DFT-r2SCAN predicts that rhombohedral titanium molybdenum nitride (Ti$_{4}$MoN$_{5}$) in R$\bar{3}$m (-1.5% uniaxial strain parallel to [0001]) has a density of states within about 0.2 eV of the Fermi level of 0.414 states/eV per atom.
WC predicts that hexagonal intermetallic TaWCu$_{6}$ in P$\bar{6}$m2 has a density of states within about 0.2 eV of the Fermi level of 0.764 states/eV per atom.
DFT-PBE gives a two-dimensional crystal of vanadium iron oxide (V$_{2}$FeO$_{6}$) a density of states within about 0.2 eV of the Fermi level of 0.653 states/eV per atom, a spin polarisation near the Fermi level of -45.32 % and a largest spin moment on one atom of 3.065 μB.
DFT-r2SCAN predicts that hexagonal intermetallic AgCu$_{2}$Sn in P$\bar{6}$m2 ((0001) in-plane biaxial strain of -0.8%) has a density of states within about 0.2 eV of the Fermi level of 0.399 states/eV per atom, a mean Fermi velocity of 9.985 10⁵ m/s, an energy relative to the unstrained cell of 1.148 meV/atom and a mean in-plane stress, positive in tension of -1.187 GPa.
DFT-PBE predicts that a two-dimensional crystal of zirconium tin selenide (ZrSnSe$_{4}$) has a density of states within about 0.2 eV of the Fermi level of 0.197 states/eV per atom.
DFT-PBEsol gives TiWAl6 in P4/mmm a density of states within about 0.2 eV of the Fermi level of 0.350 states/eV per atom.
DFT-PBE predicts that a two-dimensional crystal of niobium tungsten sulfide (NbWS$_{4}$) (both in-plane lattice constants changed by +4%) has a density of states within about 0.2 eV of the Fermi level of 0.398 states/eV per atom, an energy relative to the unstrained cell of 43.41 meV/atom and a mean in-plane stress, positive in tension of 5.329 N/m.
DFT-PBE gives WTiSe4 in P-6m2 (remark: doubtful) a density of states within about 0.2 eV of the Fermi level of 0.181 states/eV per atom.
revTPSS gives trigonal ordered Ta$_{0.5}$Nb$_{0.5}$C in P$\bar{3}$m1 a density of states within about 0.2 eV of the Fermi level of 0.465 states/eV per atom and a mean Fermi velocity of 4.219 10⁵ m/s.
PBE+rVV10L gives Cu6CTe in P-6m2 a density of states within about 0.2 eV of the Fermi level of 0.193 states/eV per atom.
WC predicts that trigonal intermetallic LiMg$_{2}$ in P$\bar{3}$m1 has a density of states within about 0.2 eV of the Fermi level of 0.436 states/eV per atom.
DFT-PBE gives NiAs-type PtSb a density of states within about 0.2 eV of the Fermi level of 0.486 states/eV per atom and a mean Fermi velocity of 7.433 10⁵ m/s.